## NbSe2I2 (space group C2/m), free-standing 2D crystal, 2-layer stack
rev-vdW-DF2 results
valence band maximum below the vacuum level: 5.3 eV

## Zr4PdAu intermetallic (space group P4/mmm)
DFT (r2SCAN) results
average volume per atom: 21 Å^3/atom

## strontium iodide (SrI2) (space group R-3m), free-standing 2D crystal, 1-layer
rVV10 results
E_vac − E_CBM: 2.9 eV

## rhodium tantalum oxide (RhTaO4) (space group P2/c), V_O⁰ defect (next to 1 Rh and 2 Ta), 48 atoms/cell
r2SCAN+D3(BJ)-ATM results
theoretical widest band gap in the vicinity of the Fermi level: 0.742 eV
theoretical gap between the highest occupied and lowest unoccupied levels: 0.742 eV